DFT results

crystal & system & functional & remark & electronic reaction energy [eV] & reaction free energy with each gas at 1 bar (200 °C) [eV] & reaction free energy with each gas at 1 bar (300 °C) [eV] & reaction free energy with each gas at 1 bar (400 °C) [eV] \\
\hline
reaction Cu(hfac)2(g) + 16 O3(g) + 5 H2(g) → Cu(s) + 10 CO2(g) + 16 O2(g) + 12 HF(g) & hfac: hexafluoroacetylacetonate & optB88-vdW//rev-vdW-DF2 & this method missed its lab check, putting depositions too far uphill & -61.20 & -72.15 & -74.56 & -76.94 \\
reaction NbH3Cp2(g) + 13/3 SiH2I2(g) → NbSi2(s) + cyclo[CH(SiH3)CHCHCHCH](g) + 5/3 CH3CCH(g) + 4/3 SiI2(g) + 1/2 H2(g) + 6 HI(g) & - & optB88-vdW//rev-vdW-DF2 & this method missed its lab check, putting depositions too far uphill & 7.28 & 3.38 & 2.63 & 1.88 \\
reaction NiCp(NO)(g) → Ni(s) + 13/4 C(s) + 1/2 CO2(g) + 1/2 N2(g) + 5/4 CH4(g) & - & RPBE//rev-vdW-DF2 & this method missed its lab check, putting depositions too far uphill & -3.62 & -4.35 & -4.49 & -4.63 \\
reaction Rh(CH2CHCHCH2)Cp(g) + 9 HCOOH(g) → Rh(s) + 18 CO(g) + 29/2 H2(g) & - & r2SCAN+rVV10//rev-vdW-DF2 & this method missed its lab check, putting depositions too far uphill & 22.87 & 4.25 & 1.15 & -1.98 \\
reaction MoOCl4(g) + 3 HCOOH(g) → Mo(s) + 3 CO2(g) + 4 HCl(g) + H2O(g) & - & RPBE//rev-vdW-DF2 & this method missed its lab check, putting depositions too far uphill & 0.33 & -2.46 & -2.96 & -3.46 \\
reaction 5 MoH2Cp2(g) + 3 SiH3N(CH3)2(g) → Mo5Si3(s) + 10 CpH(g) + 3 CH3NCH2(g) + 6 H2(g) & - & rev-vdW-DF2 & this method missed its lab check, putting depositions too far uphill & 1.85 & -6.23 & -7.84 & -9.42 \\
the reaction Co(iPr-amd)2(g) + 4 SiH2Cl2(g) → CoSi2(s) + 2 SiHCl3(g) + 4 CH3CCH(g) + 2 CH3CN(g) + 8 H2(g) + N2(g) + 2 HCl(g) & iPr-amd: N,N'-diisopropylacetamidinate & r2SCAN+rVV10//rev-vdW-DF2 & this method missed its lab check, putting depositions too far uphill & 14.27 & 2.67 & 0.68 & -1.33 \\
reaction Ti(CH3)Cl3(g) + 2 SiH3Cl(g) → TiSi2(s) + CH4(g) + 5 HCl(g) & - & optB88-vdW//rev-vdW-DF2 & this method missed its lab check, putting depositions too far uphill & 3.05 & 1.55 & 1.24 & 0.92 \\
reaction of Mo(C$_{6}$H$_{6}$)$_{2}$(g) with Si$_{2}$H$_{6}$(g) to give MoSi$_{2}$(s), 2 C$_{6}$H$_{6}$(g) and 3 H$_{2}$(g) & - & r2SCAN+rVV10//rev-vdW-DF2 & this method missed its lab check, putting depositions too far uphill & -3.42 & -5.13 & -5.47 & -5.81 \\
reaction ZrCl4(g) + 13/6 [AlI3]2(g) + 13/2 H2(g) → ZrAl3(s) + 4/3 AlCl3(g) + 13 HI(g) & - & rev-vdW-DF2 & this method missed its lab check, putting depositions too far uphill & 13.47 & 9.73 & 9.05 & 8.38 \\
reaction Cu(hfac)(cod)(g) + 3/2 [AlCl3]2(g) + 7/2 H2(g) → CuAl2(s) + Al(hfac)Cl2(g) + cod(g) + 7 HCl(g) & cod: 1,5-cyclooctadiene, hfac: hexafluoroacetylacetonate & RPBE//rev-vdW-DF2 & this method missed its lab check, putting depositions too far uphill & 5.68 & 3.42 & 2.96 & 2.51 \\
reaction Ru(PhEt)(chd)(g) + 35/4 O2(g) → Ru(s) + C6H6(g) + 8 CO2(g) + 9/2 H2(g) + 3/2 H2O(g) & PhEt: ethylbenzene, chd: 1,3-cyclohexadiene & optB88-vdW//rev-vdW-DF2 & this method missed its lab check, putting depositions too far uphill & -35.29 & -38.97 & -39.61 & -40.26 \\